Calculated properties

2H-WSe<sub>2</sub>, N<sub>Se</sub> defect, 2H polytype, at the measured lattice, charge -1, atom: Se with 3 W at 2.54 Å and 1 N at 2.85 Å, 2.9 Å from the defect
functional: HSE06 ΔSCF on r2SCAN geometries
remark: such values missed their lab check, which had only other elements
Se 3d BE shift vs. pristine crystal: -0.55 eV

amorphous In-Zn mixed oxide with a molar In-to-Zn ratio of 1:5, Zn atom (bonded to 3 O; to 4 O without the defect; 3.74 Å from the defect) at an O vacancy holding one H (charge -1; as H on metal; the missing O was bonded to 1 In and 3 Zn; nearest metals Zn at 1.8 Å, Zn at 2.2 Å, In at 2.3 Å, Zn at 2.5 Å and Zn at 3.1 Å)
functional: r2SCAN meta-GGA
remark: not checked against measurements; a learned potential made the glass; it may ionize in a larger cell; metals trap two of the electrons, and in HSE06 such forms are almost never as stable as charge +1; without the cell's charged background, about 0.2 eV higher per unit of positive charge; with the core hole its sign may differ
Zn 1s binding energy shift without final-state effects, relative to the Zn average in the defect-free film: 0.55 eV
ΔE<sub>B</sub>(Zn 1s, initial state) with respect to the same site in the defect-free cell: 0.64 eV

isolated system of one neutral scandium atom and one neutral thallium atom, lowest potential curve found, separated-atom asymptote set to zero
functional: scalar-relativistic ωB97M-V
remark: not checked against measurements; lacks spin-orbit coupling, which matters here
interaction potential at an internuclear distance of 1 Å: 182.6 eV
interaction potential at an internuclear distance of 1.1 Å: 121.4 eV
interaction potential at an internuclear distance of 1.2 Å: 82.20 eV
interaction potential at an internuclear distance of 1.3 Å: 56.39 eV
interaction potential at an internuclear distance of 1.4 Å: 38.97 eV
interaction potential at an internuclear distance of 1.5 Å: 27.04 eV

gaseous FeBr2(CO), name: dibromo(carbonyl)iron
functional: ωB97X-D3(BJ)
zero point energy (ZPE): 0.237 eV
min. harmonic vib. freq.: 38 cm-1
highest ν<sub>harm</sub>: 2289 cm-1

Si<sub>3</sub>Ge:Ga (P-4m2, 4.17% of Si sites, [Ga] = 1.5×10²¹ cm⁻³), ordered alloy, periodic array of neutral dopants, site beside 2 Si and 2 Ge, at the undoped r2SCAN lattice, site symmetry mm2, no spin-orbit coupling
functional: r2SCAN meta-GGA
remark: not checked against measurements; another form is close in energy, and other methods may prefer it
energy of the conduction valley at 0.33 of the way from Γ to Z relative to the band edge (undoped host): 0.189 eV
change on doping in the energy of the conduction valley at 0.33 of the way from Γ to Z relative to the band edge: 0.001 eV

gaseous CF3CH2I, name: 1,1,1-trifluoro-2-iodoethane
functional: B2GP-PLYP-D3(BJ)//ωB97X-D3(BJ)
vertical ionisation energy (VIE): 9.85 eV
adiabatic ionization potential: 9.76 eV

H/Si(100)-(2×1) at 1 ML coverage (one H on each dimerized Si), band of the bend of SiH bonded to three Si (2 modes per cell) at the reacting site after the step Si-H* + HfBr4 → Si-HfBr3* + HBr, lateral cell size 1.2 nm²
functional: DFT (PBEsol)
remark: not checked against measurements; the product may have lower forms; rough, from few k-points
absolute IR intensity A per cell (E ∥ surface, both directions summed): 550 km/mol

HfSiO<sub>4</sub> (I4<sub>1</sub>/amd), N<sub>O</sub> defect, charge +3, spin 1, about C1 symmetry, nucleus: O with 1 Si at 1.63 Å and 2 Hf at 2.10 to 2.26 Å, 2.88 Å from the atom with the most spin
functional: r2SCAN on HSE06 geometries
remark: this charge is never the stable one; a lower, rearranged state exists
¹⁷O NQCC: -2.65 MHz
spin-up minus spin-down electron count in the atom's Voronoi cell: 0.011 electrons

reactant complex of the gas-phase reaction CoCp(CO) + Si(OH)(CH3)(OSiH3)2 → CoH(OSi(CH3)(OSiH3)2)Cp(CO), triplet; second reactant: a molecular model of a silanol beside a methyl; surface modeled: a low-k organosilicate
functional: ωB97X-D3(BJ)
d(H–O) for the bond broken by the reaction: 0.96 Å
bond order (Mayer) of the H–O bond broken on going from reactants to products: 0.91
r(Co–H) for the bond made in the reaction: 2.89 Å
cobalt-hydrogen bond order from Mayer analysis for the bond that the reaction forms: 0.00
r(Co–O) for the bond made in the reaction: 2.35 Å
cobalt-oxygen bond order from Mayer analysis for the bond that the reaction forms: 0.17

GaCl<sub>3</sub> on clean Mo(110), coverage 0.89 per nm², reacted: split into Ga (on Mo) and 3 × Cl (on Mo), 3 Ga-Cl bonds opened
functional: r2SCAN+rVV10
shortest adsorbate–surface Ga–Mo distance: 2.50 Å
shortest adsorbate–surface Cl–Mo distance: 2.48 Å

hydroxylated α-Al<sub>2</sub>O<sub>3</sub>(0001) surface with 15.3 bridging OH groups per nm², band of the bend of OH bonded to two Al (one mode per cell) at the reacting site after the step O-H* + SiH3(NSi2H6) → O-SiH3* + disilazane, lateral cell size 1.4 nm²
functional: r2SCAN+rVV10
remark: the product may have lower forms
proportion of the band due to the named motion: 79 %

amorphous In-Ga-Zn oxide (In:Ga:Zn = 2:1:3), In atom (neighbours O at 2.06, 2.10, 2.15, 2.18 and 2.21 Å; nearest metal Zn at 3.07 Å; 4.63 Å from the defect) at an O vacancy holding one H (charge 0; as H on metal; the missing O was bonded to 2 In and 2 Zn; nearest metals Zn at 1.9 Å, In at 2.0 Å, Zn at 2.0 Å, In at 2.5 Å and In at 3.5 Å)
functional: LAK on r2SCAN geometries
remark: not checked against measurements; a learned potential made the glass; it may ionize in a larger cell; the isotropic part lacks core polarization; this form is never the stable one in HSE06
isotropic ¹¹⁵In HFCC: 76.0 MHz
weakest principal hyperfine coupling to the indium-115 nucleus: 75.0 MHz
¹¹⁵In HFCC (intermediate-magnitude principal component): 76.0 MHz
¹¹⁵In hyperfine coupling tensor principal component (largest in magnitude): 78.0 MHz

gas-phase silyl group transfer between SiH<sub>2</sub>Cl<sub>2</sub> and Si<sub>2</sub>H<sub>6</sub> producing SiH<sub>3</sub>SiH<sub>2</sub>Cl and SiH<sub>3</sub>Cl
functional: ωB97M-V//ωB97X-D3(BJ)
remark: not checked against measurements
Δ‡H at 298 K (singlet PES, referenced to separated reactants): 226.9 kJ/mol

solid Pd(C10H5F7NO)2 (C10H5F7NO has SMILES [O-]C(=Cc1ccccn1)C(F)(F)C(F)(F)C(F)(F)F), molecular crystal, SG P21/c, 2 f.u./primitive cell
functional: rev-vdW-DF2
mean r(Pd–O): 2.000 Å
mean r(Pd–N): 2.045 Å
minimum intermolecular F–H distance: 2.42 Å
minimum intermolecular C–H distance: 2.76 Å
minimum intermolecular N–C distance: 3.28 Å
minimum intermolecular Pd–C distance: 3.45 Å

freestanding (111)-oriented cubic fluorite CeO<sub>2</sub> (Fm-3m) film 4 cation layers thick, adsorbate-free
functional: one-shot HSE06 on r2SCAN+rVV10 orbitals and geometries
remark: not checked against measurements; the k-mesh can miss a band edge
ionization energy averaged over both surfaces: 7.14 eV

SiGe (F-43m) with B on 0.926% of the Si sites (2.2×10²⁰ cm⁻³), ordered alloy, periodic array of neutral dopants, at the undoped r2SCAN lattice, no spin-orbit coupling
functional: TASK on r2SCAN geometries
remark: the same calculation in HSE06 missed its lab check
m<sub>opt</sub> (pristine host, rigid-band model, equal hole density): 0.264 m_e
unscreened plasma energy of the undoped host in the rigid-band approximation at the same hole concentration: 1.07 eV

CCCCC(a) → CCC(a) + C2(a), Al<sub>3</sub>Sc(111), Al/Sc termination
functional: RPBE//rev-vdW-DF2
remark: the surface itself rearranges
forward activation barrier from the adsorbed reactant: 1.50 eV

amorphous HfO2 with 6.7 OH per nm², reaction O-H* + RuO4 → O-RuO3(OH)*, 1.19 nm² cell, gas at 10 Pa
functional: transition-state theory on r2SCAN+rVV10
remark: this method missed its lab check on sticking probabilities; a structure isn't fully relaxed; one patch of a glass that a learned potential made
activation energy for reaction out of the adsorbed state from the Arrhenius equation at 250 °C: 1.23 eV
log10 of the pre-exponential factor for the reaction from the adsorbed state in s⁻¹ at 250 °C: 11.4
base-10 logarithm of the unimolecular rate constant from the adsorbed state in s⁻¹ at 250 °C: -0.4
log10 of the forward turnover frequency in s⁻¹ at 250 °C, neglecting the reverse reaction: -4.3

amorphous Ga-Zn mixed oxide with a molar Ga-to-Zn ratio of 1:1, Zn atom (bonded to 4 O; 3.48 Å from the defect) at an O vacancy (charge 0; the missing O was bonded to 3 Ga; nearest metals Ga at 1.5 Å, Ga at 1.7 Å, Ga at 2.7 Å, Zn at 3.1 Å and Zn at 3.2 Å)
functional: r2SCAN meta-GGA
remark: such values missed their lab check; a learned potential made the glass; the sign means little, as η is near 1
C_Q(⁶⁷Zn): 14.2 MHz
EFG tensor asymmetry: 0.95

the Zr adatom on Al-terminated D023 Al3Zr(001), ideal cut, lowest-energy termination
functional: PBEsol + transition-state theory with r2SCAN vibrations
remark: the same calculation in r2SCAN missed its lab check on pure metals' adatoms; its lowest form is Zr on Al's site plus Al adatom; this ideal face wouldn't be stable in equilibrium
log10 D<sub>defect</sub> (cm²/s) at 300 °C: -20.8
log10(δD_s / cm³ s⁻¹) at 100 °C, stoichiometric crystal: -54.0
log10(δD_s / cm³ s⁻¹) at 300 °C, stoichiometric crystal: -38.6
log10(δD_s / cm³ s⁻¹) at 400 °C, stoichiometric crystal: -34.4

the gas-phase dissociation TaHCl2 → TaHCl + Cl
functional: r2SCAN-D4//ωB97X-D3(BJ)
remark: not checked against measurements; a ground state's spin is unsure
energy required to break the bond at T = 0 K: 5.33 eV

Ge(001)-(2×1):H at an in-plane strain of +1.5%, reaction H* + H* → H2(g) (recombinative desorption; both atoms leave one Ge atom) with both atoms from the first of two neighbouring top atoms that aren't dimerised (GeH-H and GeH-H), 2.64 nm² slab cell
functional: rev-vdW-DF2//r2SCAN+rVV10
remark: r2SCAN+rVV10 missed its lab check on barriers
activation energy E<sub>a</sub>: 1.50 eV
reverse barrier from the adsorbed products: 0.80 eV

the gas-phase reaction SeMe(OSiMe3) → SeMe + OSiMe3
functional: CCSD(T)//PBE0-D3(BJ)
remark: not checked against measurements
BDE_298: 277.8 kJ/mol

amorphous In-Ga-Zn oxide (In:Ga:Zn = 1:2:1), O atom (bonded to 1 In and 2 Ga at 1.85 to 2.19 Å), defect-free, quenched sample 2
functional: r2SCAN meta-GGA
remark: such values missed their lab check; a learned potential made the glass
¹⁷O quadrupole coupling constant (C_Q): 4.52 MHz
EFG tensor asymmetry: 0.53